Computed values

orthorhombic Co5Ge3 (Cmmm), (010) plane strained biaxially by +2.4%; GGA-PBEsol; density of states within about 0.2 eV of the Fermi level: 0.684 states/eV per atom; spin polarisation near the Fermi level: -12.36 %; largest spin moment on one atom: 0.641 μB; mean in-plane stress, positive in tension: 7.673 GPa
monoclinic Pb5Zn3S8 (Pm); r2SCAN meta-GGA; volume: 26.7 Å³ per atom